Task: estimate the rev-vdW-DF2 result for Ru-doped stepped Mo(321) (one dopant atom on the Mo site 0.7 Å below the surface) (remark: this method missed its lab check on pure metals).
Answer: substitution energy (Ru taken from solid Ru, Mo returned to solid Mo) 0.05 eV and segregation energy (from the like site 4.0 Å deep, negative if this site is favored) -0.48 eV

Task: estimate the PBEsol on r2SCAN geometries result for Sn substituted at the Ru position in non-crystalline Ru37Ta37N26 (averaged over the different sites) (remark: not checked against measurements; a learned potential made the glass; only 2 sites gave a value).
Answer: substitution energy (against bulk Sn and bulk Ru) 0.37 eV

Q: What does RPBE on rescaled rev-vdW-DF2 geometries give for Zn in place of one Si atom in the top plane of the Si-terminated tetragonal MoSi2(112) surface (remark: the same calculation in rev-vdW-DF2 missed its lab check on pure metals)?
A: The substitution energy (Zn taken from solid Zn, Si returned to solid Si) is 0.05 eV and the segregation energy (from the like site 4.4 Å deep, negative if this site is favored) is -1.20 eV.

Task: estimate the BEEF-vdW on rescaled rev-vdW-DF2 geometries result for Br in place of one Al atom 2.8 Å below the Al-terminated RuAl(100) surface (remark: the same calculation in rev-vdW-DF2 missed its lab check on pure metals).
Answer: substitution energy (Br taken from gaseous HBr minus ½ H2, Al returned to solid Al) 4.79 eV and segregation energy (from the like site 5.8 Å deep, negative if this site is favored) 0.03 eV